- Hf2Ti2BiSb (No. 107), In substituting for Sb, 1/5 substitution: DFT-HSE06 (remark: doubtful: it includes the strain energy of another functional's geometry) ΔE_sub 1.44 eV
- delafossite AgAlO2 (R-3m), Br substituting for O, 1 in 14: DFT-PBEsol ΔE_sub 5.05 eV
- Sc3Ni7P4 (No. 12), Pt substituting for Ni (site 2 of 4), 1/14 substitution: DFT (LDA) (remark: doubtful: it includes the strain energy of another functional's geometry) ΔE_sub 0.24 eV
- damiaoite (PtIn2), Na substituting for In, 1/16 substitution: DFT-r2SCAN (remark: doubtful) ΔE_sub 0.49 eV
- HfNiSi2 (No. 129), Ag substituting for Ni, 1/8 substitution: SevenNet-0 (machine-learned potential) ΔE_sub 2.33 eV
- Sc2ZrN3 (No. 164), Pb substituting for Zr, 1/4 substitution: BEEF-vdW ΔE_sub 7.14 eV
- scandium(III) selenide (No. 12), I substituting for Se (site 1 of 2), 1/18 substitution: DFT-r2SCAN (remark: doubtful) ΔE_sub 0.85 eV
- Ba2LaNbO6 (No. 12), Pb substituting for Nb, 1/4 substitution: vdW-DF (remark: doubtful: it includes the strain energy of another functional's geometry) ΔE_sub 9.25 eV
- Ti2Mo2Rh (No. 139), Mn substituting for Mo, 1/10 substitution: MACE-MPA-0 (machine-learned potential) ΔE_sub 0.25 eV
- HfCo4Ge6 (No. 121), Zn substituting for Ge (site 1 of 2), 1/18 substitution: GAM (remark: doubtful: it includes the strain energy of another functional's geometry) ΔE_sub -0.11 eV
- Au14ZnIn (No. 123), Pd substituting for Au (site 2 of 5), 1/28 substitution: r2SCAN+SOC (remark: doubtful: it includes the strain energy of another functional's geometry) ΔE_sub -0.35 eV
- A15 Ta3Au, Cu substituting for Au, 1/8 substitution: r2SCAN+SOC (remark: doubtful: it includes the strain energy of another functional's geometry) ΔE_sub 0.68 eV
- LaZnIn (No. 186), Cd substituting for In, 1/8 substitution: optB88-vdW (remark: doubtful: it includes the strain energy of another functional's geometry) ΔE_sub 0.54 eV
- HfZrSn2Se8 (No. 156), Sb substituting for Se (site 7 of 8), 1/32 substitution: PET-OMat-S (machine-learned potential) (remark: doubtful: it includes the strain energy of another functional's geometry) ΔE_sub 2.51 eV
- SrMgAuAg (No. 160), Hf substituting for Sr, 1/13 substitution: MS-PBEl (remark: doubtful: it includes the strain energy of another functional's geometry) ΔE_sub 2.02 eV
- Mg4Ag5Bi (No. 123), Sb substituting for Bi, 1/4 substitution: DFT-HSE06 ΔE_sub 0.12 eV
- Ba6Mg7 (No. 166), In substituting for Mg (3-fold site), 1/14 substitution: DFT-PBEsol ΔE_sub -0.72 eV
- titanium aluminum carbide 312 (No. 194), Sb substituting for Al, 1/8 substitution: DFT-r2SCAN ΔE_sub -0.61 eV
- CaZnIn5 (No. 123), Au substituting for Zn, 1/4 substitution: vdW-DF3-opt2 (remark: doubtful: it includes the strain energy of another functional's geometry) ΔE_sub -0.63 eV
- V3Co (Pm-3n), Ru substituting for V, 1 in 24: DFT (LDA) (remark: doubtful: it includes the strain energy of another functional's geometry) ΔE_sub -0.02 eV
- Mg5Pt6Al (No. 71), Ni substituting for Pt (13-fold site), 1/12 substitution: DFT-HSE06 (remark: doubtful: it includes the strain energy of another functional's geometry) ΔE_sub 1.45 eV
- OsSbTe (No. 14), Ir substituting for Os, 1/16 substitution: DFT-PBEsol ΔE_sub -0.25 eV
- Co3Si (No. 194), vanadium substituting for Si, 1/6 substitution: DFT-PBEsol ΔE_sub 0.74 eV
- MgScNi (No. 157), Cu substituting for Ni (9-fold site), 1/9 substitution: DFT-PBEsol ΔE_sub 0.32 eV